When InCuPt$_2$ [Cmmm] is calculated with GGA-PBEsol, the bulk modulus is 194 GPa.
We ran MACE-MPA-0 (machine-learned potential) on GaAgZr$_4$ [I422] and found that its bulk modulus is 86 GPa.